First-principles data

amorphous 3:1:1 indium-gallium-zinc oxide, In atom (bonded to 5 O; 3.04 Å from the defect) at interstitial H (charge +1; as a hydroxyl; nearest metals In at 2.6 Å, Ga at 2.7 Å, In at 2.7 Å, In at 2.8 Å and In at 2.8 Å) by DFT-r2SCAN (remark: not checked against measurements; a learned potential made the glass; without the cell's charged background, about 0.2 eV higher per unit of positive charge; with the core hole its sign may differ) => initial-state In 1s binding-energy shift (relative to its element's mean in the defect-free film) 0.13 eV, initial-state In 1s binding-energy shift (relative to the same atom without the defect) 0.20 eV
amorphous 4:1:1 indium-gallium-zinc oxide, In atom (bonded to 5 O; to 6 O without the defect; 2.64 Å from the defect) at interstitial H (charge -1; as H on metal; nearest metals In at 1.8 Å, Zn at 2.0 Å, In at 2.6 Å, Ga at 3.0 Å and Ga at 3.2 Å) by DFT-r2SCAN (remark: not checked against measurements; a learned potential made the glass; usually not the lowest form at this charge; without the cell's charged background, about 0.2 eV higher per unit of positive charge; with the core hole its sign may differ) => initial-state In 1s binding-energy shift (relative to its element's mean in the defect-free film) 0.02 eV, initial-state In 1s binding-energy shift (relative to the same atom without the defect) 0.24 eV
amorphous indium-gallium oxide (2:1 In:Ga), In atom (bonded to 5 O; 2.57 Å from the defect) at interstitial H (charge -1; as a hydroxyl; nearest metals Ga at 2.5 Å, In at 2.6 Å, In at 2.7 Å, Ga at 2.8 Å and In at 3.5 Å) by DFT-r2SCAN (remark: not checked against measurements; a learned potential made the glass; it may ionize in a larger cell; metals trap two of the electrons, and in HSE06 such forms are almost never as stable as charge +1; without the cell's charged background, about 0.2 eV higher per unit of positive charge; with the core hole its sign may differ) => initial-state In 1s binding-energy shift (relative to its element's mean in the defect-free film) -0.18 eV, initial-state In 1s binding-energy shift (relative to the same atom without the defect) 0.37 eV
amorphous indium-gallium oxide (3:1 In:Ga), In atom (neighbours O at 2.05, 2.08, 2.11, 2.13 and 2.33 Å; nearest metal Ga at 2.99 Å; 3.94 Å from the defect) at interstitial H (charge +1; as a hydroxyl; nearest metals In at 2.4 Å, In at 2.6 Å, In at 2.6 Å, In at 2.8 Å and In at 2.9 Å) by DFT-r2SCAN (remark: not checked against measurements; a learned potential made the glass; without the cell's charged background, about 0.2 eV higher per unit of positive charge; with the core hole its sign may differ) => initial-state In 1s binding-energy shift (relative to its element's mean in the defect-free film) 0.37 eV, initial-state In 1s binding-energy shift (relative to the same atom without the defect) 0.45 eV
amorphous In-Zn oxide (In:Zn = 5:1), In atom (bonded to 4 O and 1 H; to 6 O without the defect; 1.91 Å from the defect) at an O vacancy holding one H (charge +1; as H on metal; the missing O was bonded to 4 In; nearest metals In at 2.0 Å, In at 2.3 Å, In at 2.5 Å, In at 2.9 Å and Zn at 3.4 Å) by DFT-r2SCAN (remark: not checked against measurements; a learned potential made the glass; without the cell's charged background, about 0.2 eV higher per unit of positive charge; with the core hole its sign may differ) => initial-state In 1s binding-energy shift (relative to its element's mean in the defect-free film) 0.26 eV, initial-state In 1s binding-energy shift (relative to the same atom without the defect) 0.40 eV
amorphous 5:1:6 indium-gallium-zinc oxide, In atom (with a share of the trapped electrons; neighbours O at 2.14, 2.27, 2.34 and 2.42 Å; nearest metal Zn at 2.84 Å; 1.57 Å from the defect) at an O vacancy with one H 2.5 Å away (charge -1; as H on metal; the missing O was bonded to 2 In and 2 Zn; the metals nearest to the vacant site are In at 1.6 Å, In at 1.9 Å, In at 2.5 Å, Zn at 2.5 Å and Zn at 2.8 Å) by DFT-r2SCAN (remark: not checked against measurements; a learned potential made the glass; it may ionize in a larger cell; metals trap two of the electrons, and in HSE06 such forms are almost never as stable as charge +1; includes a lasting rearrangement of the glass; without the cell's charged background, about 0.2 eV higher per unit of positive charge; with the core hole its sign may differ) => initial-state In 1s binding-energy shift (relative to its element's mean in the defect-free film) 0.63 eV, initial-state In 1s binding-energy shift (relative to the same atom without the defect) 0.46 eV
amorphous In-Zn oxide (In:Zn = 2:1), In atom (bonded to 5 O; 3.92 Å from the defect) at interstitial H (charge +1; as a hydroxyl; nearest metals In at 2.6 Å, In at 2.6 Å, In at 2.9 Å, In at 3.4 Å and In at 3.5 Å) by DFT-r2SCAN (remark: not checked against measurements; a learned potential made the glass; without the cell's charged background, about 0.2 eV higher per unit of positive charge; with the core hole its sign may differ) => initial-state In 1s binding-energy shift (relative to its element's mean in the defect-free film) 0.18 eV, initial-state In 1s binding-energy shift (relative to the same atom without the defect) 0.09 eV
amorphous 2:1:3 indium-gallium-zinc oxide, In atom (bonded to 5 O; 3.85 Å from the defect) at an O vacancy holding one H (charge -1; as H on metal; the missing O was bonded to 1 In and 3 Zn; nearest metals In at 1.6 Å, Zn at 2.0 Å, Zn at 2.0 Å, Zn at 2.2 Å and Zn at 3.1 Å) by DFT-r2SCAN (remark: not checked against measurements; a learned potential made the glass; it may ionize in a larger cell; metals trap two of the electrons, and in HSE06 such forms are almost never as stable as charge +1; without the cell's charged background, about 0.2 eV higher per unit of positive charge; with the core hole its sign may differ) => initial-state In 1s binding-energy shift (relative to its element's mean in the defect-free film) 0.19 eV, initial-state In 1s binding-energy shift (relative to the same atom without the defect) -0.03 eV